## TaNbN (No. 156)
DFT-PBEsol results
C13: 201.5 GPa
C33: 447.5 GPa
C44: 121.1 GPa
polarization-averaged intraband plasma energy: 5.969 eV
ωp (basal plane): 5.758 eV
Drude plasma energy ħω_p along the c axis: 6.370 eV